First-principles data

* Ca on Ga's site with added H near the interface of Al2O3 on GaN(0001), 3.3 Å into the GaN from interface 1, the Ga face, (0001), of GaN against Al2O3: r2SCAN (remark: one site in one model; one charge is only metastable; its depth differs with its charge; the same calculation in HSE06 missed its lab check) transition level above valence band of GaN (+1/0) -0.32 eV
* O on N's site near the interface of Si3N4 on the polar faces of GaN, 1.4 Å into the GaN from interface 1, the Ga face, (0001), of GaN against Si3N4: HISS (remark: one site in one model; one charge is only metastable; the same calculation in HSE06 missed its lab check) transition level above valence band of GaN (+1/-1) 4.22 eV